Crystal, Symmetry, lab value, Theory, Remark, Formation energy per atom [eV atom⁻¹]
alpha-BiB3O6, C2, -, rev-vdW-DF2, -, -2.25
portlandite Ca(OH)2, -, formation enthalpy -993.7 kJ/mol (298 K), vdW-DF2, -, -2.05
Ni2B, I4/mcm, "formation enthalpy -63.8 kJ/mol (tetragonal, 298 K)", DFT (PBE), -, -0.29
Ba2TbNbO6, I4/m, -, PBE0, -, -3.23
zircon (ZrSiO4), -, "formation enthalpy -2033.4 kJ/mol (zircon, 298 K)", hybrid DFT (HSE06), -, -3.29
LaCuOTe, P4/nmm, -, rVV10, -, -1.94
Cs2Hg3I8, Cm, -, revPBE+D3, it relaxed far from the starting structure, -0.67
stephanite (Ag5SbS4), -, -, r2SCAN-L, -, -0.18